| compound | space group | theory | calculated band gap [eV] |
|---|---|---|---|
| BiGaSb2O8 | C2/c | HSE | 3.73 |
| Fe3Rh | I4/mmm | revTPSS | 0.00 |